{"formula": "monoclinic Ag4Ge2Te5S", "sg": "Cm", "xc": "PBEsol", "transverse elastic wave velocity in the polycrystal [km s⁻¹]": 1.542, "Debye temperature from elastic constants [K]": 169.2}
{"formula": "orthorhombic In4NP2As", "sg": "Pmm2", "xc": "PBEsol", "transverse elastic wave velocity in the polycrystal [km s⁻¹]": 2.417, "Debye temperature from elastic constants [K]": 282.6}
{"formula": "orthorhombic Ta4WMo", "sg": "Amm2", "xc": "EAM (force field)", "transverse elastic wave velocity in the polycrystal [km s⁻¹]": 2.298, "Debye temperature from elastic constants [K]": 297.2}
{"formula": "Sr2ZnSi", "sg": "Amm2", "xc": "HSEsol", "transverse elastic wave velocity in the polycrystal [km s⁻¹]": 2.512, "Debye temperature from elastic constants [K]": 268.6}
{"formula": "trigonal GaB2As2Sb", "sg": "P3m1", "xc": "PBEsol", "transverse elastic wave velocity in the polycrystal [km s⁻¹]": 3.519, "Debye temperature from elastic constants [K]": 442.5}
{"formula": "tetragonal Co4NiPtGa6", "sg": "I4/mmm", "xc": "PBEsol", "transverse elastic wave velocity in the polycrystal [km s⁻¹]": 2.683, "Debye temperature from elastic constants [K]": 390.1}
{"formula": "monoclinic Mg2CdZnS4", "sg": "Cm", "xc": "PBEsol", "transverse elastic wave velocity in the polycrystal [km s⁻¹]": 2.457, "Debye temperature from elastic constants [K]": 292.8}
{"formula": "monoclinic Zr3Ir6FeCo2", "sg": "C2/m", "xc": "PET-OMat-S (machine-learned potential)", "remark": "not the ground state", "transverse elastic wave velocity in the polycrystal [km s⁻¹]": 2.795, "Debye temperature from elastic constants [K]": 376.6}
{"formula": "tetragonal InGaAl2Sb4", "sg": "P-4m2", "xc": "r2SCAN", "transverse elastic wave velocity in the polycrystal [km s⁻¹]": 2.463, "Debye temperature from elastic constants [K]": 260.1}
{"formula": "cubic KNaLiAlH6", "sg": "F-43m", "xc": "PBEsol", "transverse elastic wave velocity in the polycrystal [km s⁻¹]": 4.263, "Debye temperature from elastic constants [K]": 636.0}
{"formula": "orthorhombic Sc6LiCd2Ga3", "sg": "Immm", "xc": "PET-OMAD-S (machine-learned potential)", "transverse elastic wave velocity in the polycrystal [km s⁻¹]": 2.700, "Debye temperature from elastic constants [K]": 333.8}
{"formula": "tetragonal BaSr2CaO4", "sg": "P4/mmm", "xc": "PBEsol", "transverse elastic wave velocity in the polycrystal [km s⁻¹]": 3.270, "Debye temperature from elastic constants [K]": 418.8}